First-principles data

CaCuScS$_{3}$ in Pnma, orthorhombic by r²SCAN → average Bader volume of Ca 13.9 Å³, average Bader volume of Cu 12.6 Å³, average Bader volume of Sc 10.1 Å³, average Bader volume of S 26.3 Å³
TiV5Mn4 in P4/mmm by r²SCAN → average Bader volume of Ti 12.7 Å³, average Bader volume of V 12.8 Å³, average Bader volume of Mn 15.2 Å³
MgScInCl$_{6}$ in P$\bar{3}$1c, trigonal by r²SCAN+rVV10 → average Bader volume of Mg 5.5 Å³, average Bader volume of Sc 9.6 Å³, average Bader volume of In 31.2 Å³, average Bader volume of Cl 32.5 Å³
La4CoSn8 in Pmm2 by r²SCAN → average Bader volume of La 24.3 Å³, average Bader volume of Co 16.7 Å³, average Bader volume of Sn 31.8 Å³
Zr$_{2}$RuAg in P4/mmm, tetragonal by r²SCAN → average Bader volume of Zr 14.7 Å³, average Bader volume of Ru 22.5 Å³, average Bader volume of Ag 23.2 Å³
Sc$_{5}$Te$_{2}$ in Cmcm, orthorhombic by r²SCAN → average Bader volume of Sc 16.6 Å³, average Bader volume of Te 38.3 Å³
HfVRhAl in F-43m by r²SCAN → average Bader volume of Hf 13.8 Å³, average Bader volume of V 13.5 Å³, average Bader volume of Rh 25.1 Å³, average Bader volume of Al 10.9 Å³
Na3LaNd2S6 in C2/m by r²SCAN+rVV10 → average Bader volume of Na 9.5 Å³, average Bader volume of La 20.9 Å³, average Bader volume of Nd 19.0 Å³, average Bader volume of S 34.3 Å³
Al$_{2}$Ti$_{5}$N$_{3}$ in R$\bar{3}$m, rhombohedral by r²SCAN → average Bader volume of Al 20.7 Å³, average Bader volume of Ti 9.7 Å³, average Bader volume of N 11.2 Å³
CuClF$_{4}$ in P2/c, monoclinic by r²SCAN+rVV10 → average Bader volume of Cu 7.3 Å³, average Bader volume of Cl 23.8 Å³, average Bader volume of F 13.8 Å³
Cs$_{2}$CuCrSe$_{4}$ in Fddd, orthorhombic by r²SCAN+rVV10 → average Bader volume of Cs 37.8 Å³, average Bader volume of Cu 14.4 Å³, average Bader volume of Cr 11.2 Å³, average Bader volume of Se 37.1 Å³
ZrPt$_{2}$Au in I4/mmm, tetragonal by r²SCAN → average Bader volume of Zr 11.9 Å³, average Bader volume of Pt 18.8 Å³, average Bader volume of Au 18.0 Å³
Tl$_{3}$CeSb$_{2}$Te$_{6}$ in C2/m, monoclinic by r²SCAN+rVV10 → average Bader volume of Tl 32.0 Å³, average Bader volume of Ce 23.2 Å³, average Bader volume of Sb 25.7 Å³, average Bader volume of Te 40.8 Å³
Ac$_{6}$CdGe$_{2}$S$_{14}$ in P3, trigonal by r²SCAN+rVV10 → average Bader volume of Cd 16.7 Å³, average Bader volume of Ac 24.0 Å³, average Bader volume of Ge 12.2 Å³, average Bader volume of S 28.8 Å³
Zr$_{2}$Pd in I4/mcm, tetragonal by r²SCAN → average Bader volume of Zr 19.1 Å³, average Bader volume of Pd 22.4 Å³
RhPd$_{2}$Bi in P4/mmm, tetragonal by r²SCAN → average Bader volume of Rh 16.6 Å³, average Bader volume of Pd 16.2 Å³, average Bader volume of Bi 18.1 Å³
MnCr$_{2}$VO$_{6}$ in P1, triclinic by r²SCAN+U → average Bader volume of Mn 9.3 Å³, average Bader volume of Cr 7.7 Å³, average Bader volume of V 7.1 Å³, average Bader volume of O 11.5 Å³
H6TeO6 in P21/c by r²SCAN+rVV10 → average Bader volume of H 1.5 Å³, average Bader volume of Te 8.4 Å³, average Bader volume of O 16.5 Å³
Ba$_{2}$MgAu$_{4}$In$_{3}$ in P$\bar{4}$m2, tetragonal by r²SCAN → average Bader volume of Ba 27.8 Å³, average Bader volume of Mg 8.5 Å³, average Bader volume of Au 32.3 Å³, average Bader volume of In 22.9 Å³
TbRu₂Ge₂ in I4/mmm by r²SCAN → average Bader volume of Tb 17.0 Å³, average Bader volume of Ru 18.9 Å³, average Bader volume of Ge 16.7 Å³
Hf$_{4}$PdN$_{2}$ in Cmcm, orthorhombic by r²SCAN → average Bader volume of Hf 14.0 Å³, average Bader volume of Pd 24.6 Å³, average Bader volume of N 12.6 Å³
C$_{18}$H$_{13}$ClN$_{2}$O$_{2}$ in P$\bar{1}$, triclinic by r²SCAN+rVV10 → average Bader volume of C 10.0 Å³, average Bader volume of H 5.3 Å³, average Bader volume of O 18.8 Å³, average Bader volume of N 12.2 Å³, average Bader volume of Cl 34.7 Å³
CaYPt$_{2}$ in Amm2, orthorhombic by r²SCAN → average Bader volume of Ca 13.0 Å³, average Bader volume of Y 15.7 Å³, average Bader volume of Pt 30.4 Å³
RuGa$_{2}$ in Fddd, orthorhombic by r²SCAN → average Bader volume of Ru 17.2 Å³, average Bader volume of Ga 12.4 Å³
Ba2Cd2As2O in P63/mmc by r²SCAN+rVV10 → average Bader volume of Ba 26.8 Å³, average Bader volume of Cd 21.0 Å³, average Bader volume of As 33.6 Å³, average Bader volume of O 15.3 Å³
KSi$_{2}$N$_{3}$ in Cmc2$_{1}$, orthorhombic by r²SCAN → average Bader volume of K 14.6 Å³, average Bader volume of Si 3.3 Å³, average Bader volume of N 15.3 Å³
Li$_{3}$BiO$_{3}$ in P$\bar{1}$, triclinic by r²SCAN → average Bader volume of Li 3.1 Å³, average Bader volume of Bi 25.0 Å³, average Bader volume of O 17.5 Å³
Cs$_{3}$La$_{2}$ScSe$_{6}$ in C2/m, monoclinic by r²SCAN+rVV10 → average Bader volume of Cs 37.9 Å³, average Bader volume of La 22.4 Å³, average Bader volume of Sc 11.5 Å³, average Bader volume of Se 38.4 Å³
Rb$_{2}$(N$_{3}$)I in P4/mbm, tetragonal by r²SCAN+rVV10 → average Bader volume of Rb 27.4 Å³, average Bader volume of N 15.1 Å³, average Bader volume of I 53.1 Å³
LaMo$_{6}$Se$_{4}$S$_{4}$ in P1, triclinic by r²SCAN → average Bader volume of La 21.9 Å³, average Bader volume of Mo 13.7 Å³, average Bader volume of Se 26.1 Å³, average Bader volume of S 23.2 Å³
Y$_{5}$CSe$_{4}$ in I4/m, tetragonal by r²SCAN → average Bader volume of Y 15.7 Å³, average Bader volume of C 23.2 Å³, average Bader volume of Se 31.1 Å³
Cu₅IrCl₁₂ in C2/m by r²SCAN+U+rVV10 → average Bader volume of Cu 11.1 Å³, average Bader volume of Ir 14.5 Å³, average Bader volume of Cl 25.2 Å³